Simulation summary

| Crystal | Case | Method | Remark | Result |
|---|---|---|---|---|
| α-cristobalite SiO2(101) with 4.9 NH2 per nm² | band of the N-H stretch of weakly hydrogen-bonded NH bonded to two Si (one mode per cell) at the reacting site after the step N-H* + SiMe3(NMe2) → N-SiMe3* + HNMe2, 1.6 nm² cell | r²SCAN+rVV10 | such values missed their lab check in r2SCAN+rVV10; one of several forms of this termination; the product may have lower forms | harmonic frequency 3402 cm^-1; ν̃_harm with H replaced by ²H 2487 cm^-1 |
| H/Si(001)-(2×1) (fully covered apart from the reacting sites) | band of the Sn-Si stretch of SiH2 bonded to Cl and Sn (one mode per cell) at the reacting site after the step SiH2Cl2(g) → SiH2Cl* + Cl* (at the two atoms of one dimer (bare Si and bare Sn)), 2.4 nm² cell | PBEsol | the product may have lower forms | harmonic frequency 290 cm^-1 |